{"compound": "tetragonal InAl₂BN₄", "space_group": "P4̄2m, no. 111", "system": "uniaxially strained by -2% along [001]", "method": "DFT-PBEsol", "B_0 [GPa]": 215}
{"compound": "NiAs-type TiAs", "method": "DFT-PBEsol", "B_0 [GPa]": 127}
{"compound": "zincblende AlP", "observed": "bulk modulus = 95 GPa", "method": "DFT-PBE", "B_0 [GPa]": 83}
{"compound": "Mg2RhAu", "space_group": "P4/mmm", "method": "DFT-PBEsol", "B_0 [GPa]": 116}
{"compound": "LiAlGe", "space_group": "P4/nmm", "method": "DFT-PBEsol", "B_0 [GPa]": 44}
{"compound": "Na3LiBr4", "space_group": "Pm-3m", "method": "DFT-PBE", "B_0 [GPa]": 21}
{"compound": "AlB2-type YB2", "space_group": "P6/mmm", "system": "at 8 GPa", "method": "DFT-PBEsol", "B_0 [GPa]": 202}
{"compound": "orthorhombic SiTi₃N₂", "space_group": "Amm2, no. 38", "method": "DFT-r2SCAN", "B_0 [GPa]": 159}
{"compound": "cubic ordered Na₀.₂₅Li₁.₇₅Se", "space_group": "P4̄3m, no. 215", "method": "PET-OMAD-S (machine-learned potential)", "B_0 [GPa]": 32}
{"compound": "orthorhombic SrCl₂", "space_group": "Pnnm, no. 58", "observed": "SrCl2 (fluorite, Fm-3m): bulk modulus = 36.81 GPa (298 K, adiabatic, from single-crystal constants, Brillouin scattering elastic constants)", "method": "DFT-PBE", "B_0 [GPa]": 12}
{"compound": "trigonal TiRu₃Al₂", "space_group": "P3̄m1, no. 164", "method": "DFT-PBEsol", "B_0 [GPa]": 226}
{"compound": "cubic BaCd₃F₈", "space_group": "Pm3̄m, no. 221", "method": "DFT-PBEsol", "B_0 [GPa]": 93}
{"compound": "hexagonal HfAl₂", "space_group": "P6/mmm, no. 191", "method": "PET-MAD-S 1.6 (machine-learned potential)", "B_0 [GPa]": 118}
{"compound": "trigonal ordered Ta₀.₅Nb₀.₅N", "space_group": "P3̄m1, no. 164", "method": "DFT-r2SCAN", "B_0 [GPa]": 346}
{"compound": "cubic ZrCu₂Zn", "space_group": "Fm3̄m, no. 225", "method": "DFT-PBEsol", "B_0 [GPa]": 139}
{"compound": "rocksalt LaP", "space_group": "Fm3̄m, no. 225", "observed": "bulk modulus = 67 GPa", "method": "PET-OMAD-S (machine-learned potential)", "B_0 [GPa]": 65}